First-principles data

At the r2SCAN+rVV10 level, LaScIn$_{2}$O$_{6}$ (R-3) shows a calculated lowest direct bandgap of 3.417 eV.

According to HSE06, In$_{5}$Ga$_{2}$P$_{5}$As$_{2}$ (R3m) (at 1 gigapascals) has a calculated lowest direct bandgap of 0.972 eV.

At the GW (G0W0 from HSE06) level, Mg$_{3}$Ga$_{2}$O$_{6}$ (R3m) ((0001) in-plane biaxial strain of -0.8%) shows a calculated lowest direct bandgap of 5.319 eV.

According to HSE06, SrSe (P63/mmc) has a calculated lowest direct bandgap of 3.454 eV. When SrSe (NaCl structure, Fm-3m) is measured, the smallest direct gap is 4.47 eV (2 K, at X).

According to r²SCAN, Be$_{5}$Pt (F-43m) (remark: doubtful: the gap is so narrow that the bands may be crossed or inverted) has a calculated lowest direct bandgap of 0.787 eV.

According to WC, B$_{2}$PAs (P-4m2) (at 4 gigapascals) has a calculated lowest direct bandgap of 1.388 eV.

According to r2SCAN-L, Cd$_{4}$Zn$_{4}$S$_{7}$Se (P3m1) has a calculated lowest direct bandgap of 1.026 eV.

At the LDA level, Al$_{4}$TiSnO$_{10}$ (Amm2) shows a calculated lowest direct bandgap of 3.412 eV.

At the rev-vdW-DF2 level, LuAgSSe (R-3m) ((11-20) in-plane biaxial strain of +1.5%) shows a calculated lowest direct bandgap of 1.318 eV.

According to HSE06+D3(BJ), InAlTe3 (Cmc21) has a calculated lowest direct bandgap of 1.242 eV, a hole effective mass (harmonic mean over directions) of 0.392 m0, a Voigt–Reuss–Hill shear modulus of 11.97 GPa, a Hill-averaged Young's modulus of 32.24 GPa and a VRH Poisson's ratio of 0.346.

At the DD-RSH-CAM level, Y$_{2}$In$_{2}$Se$_{5}$S (Cm) shows a calculated lowest direct bandgap of 1.511 eV.

According to rMS-RPBEl, hexagonal diamond silicon (P6$_{3}$/mmc) ((0001) in-plane biaxial strain of +0.75%) has a calculated lowest direct bandgap of 1.315 eV. As measured, unstrained Si (phase not stated) has a smallest direct gap of 3.4 eV (4.2 K, at Γ point).